With PBEsol ΔSCF on r2SCAN+rVV10 geometries, we obtain for a surface Cu atom (bonded to 9 Cu, and to Cl and Mo of the adsorbate; 0.1 Å above the adsorbate-free surface's top heavy atom; one of 2 alike) beside the adsorbed product of the step MoCl3* → MoCl2* + Cl* (earlier: MoCl5 dissociates at its bond to Cl, then the fragment gives Cl to the face) on clean Cu(111) surface (θ = 1.14 nm⁻²) (remark: its lab check passed, but had no case like this; the product may have lower forms) a core-level Cu 2p3/2 binding energy (from the Fermi level, calibrated to one measured line) of 932.61 eV and a core-level Cu 2p3/2 binding-energy shift (relative to the substrate's own line) of -0.20 eV.